DFT results

crystal  space group  system  theory  remark  result
Cu2ZnGeTeS3  Cm  -  r2SCAN  signs depend on the cell's orientation  piezoelectric strain coefficient (d31) -0.7 pC/N; piezoelectric strain coefficient (d32) -0.2 pC/N; piezoelectric strain coefficient (d33) 1.3 pC/N; piezoelectric strain coefficient (d35) 0.2 pC/N
Bi2Si3O9  P63/m  holes  HSE06 + SOC  -  Seebeck coefficient at 900 K (doping 1e+18 per cm³) 725 μV/K; Seebeck coefficient at 900 K (doping 1e+19 per cm³) 527 μV/K; Seebeck coefficient at 900 K (doping 1e+20 per cm³) 330 μV/K; Seebeck coefficient at 900 K (doping 1e+21 per cm³) 145 μV/K
Ag2SnTeS2  Cmc21  electrons  r²SCAN + SOC  The undoped crystal's own electrons and holes change the coefficient by 10 μV/K or more up to 10¹⁸ per cm³ at 900 K, and the second set's often at heavier doping and lower temperature too. Those values hang on the gap, and on giving electrons and holes the same relaxation time. r2SCAN usually makes a gap too narrow. HSE06 gives these bands a gap of 1.06 eV  Seebeck coefficient at 600 K (doping 1e+18 per cm³) -308 μV/K; Seebeck coefficient at 600 K (doping 1e+19 per cm³) -142 μV/K; Seebeck coefficient at 600 K (doping 1e+20 per cm³) -59 μV/K
AgMgP2O7  C2  -  HSE06  -  electronic permittivity 3.67; refractive index 1.92; birefringence 0.379; reflectance below the gap 0.099; electronic polarisability 14.1 Å³ per formula unit